At the r2SCAN+rVV10 level, orthorhombic Pd5As3 [Imm2] shows a volume of 16 Å³/atom.
At the r²SCAN level, tetragonal HfNb3TeS [P4mm] shows a density of 8.62 g/cm³, an energy above competing phases of 22 meV/atom, a cohesive energy of 5.86 eV/atom and a states at Fermi level of 0.35 per eV per atom.
According to r2SCAN+DMFT at 600 K, paramagnetic, hexagonal Mn5Si3C [P63/mcm] (double counting: following, bands: r2scan, kelvin: 600) has a paramagnet's gap by DMFT of 0.0 eV and a paramagnet's largest lasting local moment along one axis by DMFT of 0.79 μB.
According to r²SCAN, monoclinic InIrO [P21/c] has a density of 12.39 g/cm³, an energy above competing phases of 95 meV/atom, a cohesive energy of 5.10 eV/atom and a states at Fermi level of 0.29 per eV per atom.
At the r²SCAN level, monoclinic YFeScCrN4 [P21/m] shows a magnetic moment of 0.0 μB/atom.
According to the RPA on the volume (on r2SCAN's orbitals), orthorhombic Li5MgSbTe2 [Imm2] has a volume by the RPA of 23.15 Å³ per atom.
At the r2SCAN+rVV10 level, K3TlAt4 [P63/mmc] shows a formation energy of -1.2 eV/atom.
According to r²SCAN, monoclinic VMoC [C2/m] (remark: the magnetic order is undecided) has a largest atomic moment of 0.32 μB, a magnetisation of 0.00 T, a size of the spin polarisation at Fermi level of 0.00 % and a lead of parallel spins over the best other order of -3 meV per magnetic atom.